RbTaN2 (space group R-3m, #166) by DFT (LDA) (remark: doubtful: it includes the strain energy of another functional's geometry) -> enthalpy of formation -1.04 eV per atom
Zr3RuAl3Sn2 (space group P-62m) by OFR2 (remark: doubtful: it includes the strain energy of another functional's geometry) -> enthalpy of formation -0.53 eV per atom